DFT results

| Formula | Symmetry | Case | Theory | Result |
|---|---|---|---|---|
| ScBi3S6 | P2_1/m, monoclinic | T = 300 K | r2SCAN+rVV10 | median heat-carrier speed in the least thermally conductive direction 1.2 km/s; median heat-carrier lifetime in the least thermally conductive direction 6.6 ps |
| CrBeEr3S7 | P6_3, hexagonal | T = 300 K | r2SCAN | median heat-carrier speed in the least thermally conductive direction 1.6 km/s; median heat-carrier lifetime in the least thermally conductive direction 11 ps |
| NaCrSe2 | R-3m | at 600 K | r2SCAN | median heat-carrier speed in the least thermally conductive direction 1.1 km/s; median heat-carrier lifetime in the least thermally conductive direction 2.9 ps |
| Mn3Sr2Sb2O2 | I4/mmm, tetragonal | T = 300 K | r2SCAN | median heat-carrier speed in the least thermally conductive direction 1.7 km/s; median heat-carrier lifetime in the least thermally conductive direction 21 ps |
| Si2Te | Cmcm, orthorhombic | T = 300 K | r2SCAN+rVV10 | median heat-carrier speed in the least thermally conductive direction 1.1 km/s; median heat-carrier lifetime in the least thermally conductive direction 40 ps |
| DyNaSe2 | R-3m, rhombohedral | T = 300 K | r2SCAN+rVV10 | median group speed of heat-carrying modes in the direction of best heat conduction 1.4 km/s; median τph (heat carriers, highest-κ direction) 12 ps |
| Mn2PS6 | P-31m, trigonal | T = 600 K | r2SCAN+rVV10 | median heat-carrier speed in the least thermally conductive direction 1.7 km/s; median heat-carrier lifetime in the least thermally conductive direction 23 ps |
| CrCoSe2 | Pmm2, orthorhombic | T = 300 K | r2SCAN+rVV10 | median heat-carrier speed in the least thermally conductive direction 1.1 km/s; median heat-carrier lifetime in the least thermally conductive direction 55 ps |
| matlockite-type lanthanum oxychloride | - | T = 300 K | r2SCAN | median heat-carrier speed in the least thermally conductive direction 1.6 km/s; median heat-carrier lifetime in the least thermally conductive direction 9.8 ps |
| Mg3PtO8B2 | C2/m, monoclinic | T = 300 K | r2SCAN | median heat-carrier speed in the least thermally conductive direction 2.8 km/s; median heat-carrier lifetime in the least thermally conductive direction 31 ps |
| InSiS3 | P-31m, trigonal | T = 600 K | r2SCAN+rVV10 | median heat-carrier speed in the least thermally conductive direction 1.8 km/s; median heat-carrier lifetime in the least thermally conductive direction 25 ps |
| Mo9Se11 | P63/m | at 300 K | r2SCAN | median heat-carrier speed in the least thermally conductive direction 1.2 km/s; median heat-carrier lifetime in the least thermally conductive direction 33 ps |
| MgBaPF | P4/nmm, tetragonal | T = 300 K | r2SCAN | median heat-carrier speed in the least thermally conductive direction 2.0 km/s; median heat-carrier lifetime in the least thermally conductive direction 76 ps |
| SnInSe | P-3m1, trigonal | T = 300 K | r2SCAN+rVV10 | median group speed of heat-carrying modes in the direction of best heat conduction 1.2 km/s; median τph (heat carriers, highest-κ direction) 20 ps |
| CdPb2O2Br2 | C2/m, monoclinic | T = 300 K | r2SCAN+rVV10 | median heat-carrier speed in the least thermally conductive direction 1.1 km/s; median heat-carrier lifetime in the least thermally conductive direction 30 ps |
| CrB-type YGe | Cmcm | at 600 K | r2SCAN | median group speed of heat-carrying modes in the direction of best heat conduction 1.9 km/s; median τph (heat carriers, highest-κ direction) 6.2 ps |